DFT results

1. decomposition of Zn(C<sub>2</sub>H<sub>5</sub>)* to Zn* + C<sub>2</sub>H<sub>5</sub>* over Cu(111): r2SCAN+rVV10//rev-vdW-DF2 (remark: this method puts whole depositions too far uphill) reaction energy (each species adsorbed separately) 0.56 eV